Simulation summary

Calculations on the reaction O-H* + Si2Cl6 → O-Si(SiCl3)Cl2* + HCl (first ligand exchange; SiCl3 = trichlorosilyl) on α-quartz SiO2(10-10) with 7.6 vicinal silanols per nm² (1.31 nm² cell) with r2SCAN+rVV10 yield a new Si-O bond length in the product of 1.63 Å and a new H-O bond length in the product of 0.97 Å.

With r2SCAN+rVV10, we obtain for the etch step (*Si)2(*SiH)SiH + H2O2(g) → (*Si)(*SiH)SiH(OH) + *Si(OH) (H2O2 breaking the Si-Si back bond; doped with P; P in place of a subsurface Si, two bonds from the site) on (2×1)-reconstructed Si(100) surface with each dimer atom capped by a single H (1.18 nm² cell) (remark: a state is metallic, and so sensitive to the k-mesh; for very heavy doping, and the dopant's effect is uncertain by about 0.1 eV) a shorter of the two new Si-O bond lengths in the product of 1.68 Å and a product Si-O bond length, longer of two newly formed bonds of 1.72 Å.

Calculations on the etch step (*NH)2(*O)Si(OH) + H2O(g) + H2O(g) → (*NH)(*O)Si(OH)2 + *NH2 + H2O(g) (H2O breaking the Si-N back bond, with a second H2O as the proton's relay) on Si2N2O (amorphous, surface groups per nm²: 1.7 NH2, 3.4 OH, 3.4 NH) (at the Si that starts bonded to O at 1.62, O at 1.66, N at 1.70 and N at 1.73 Å, whose 1.73 Å bond breaks, 1.18 nm² cell) with r2SCAN+rVV10 (remark: its edge-sharing tetrahedra may be unusually reactive; one patch of a glass that a learned potential made; one site of one small amorphous model; the surface is metastable, as it has a lower form) yield a new Si-O bond length in the product of 1.63 Å and a new N-H bond length in the product of 1.01 Å.

With r2SCAN+rVV10, we obtain for the reaction O-H* + SiBr4 → O-SiBr3* + HBr (first ligand exchange) on hydroxylated α-Al2O3(0001), with 15.3 bridging OH per nm² (1.37 nm² cell) a new Si-O bond length in the product of 1.58 Å.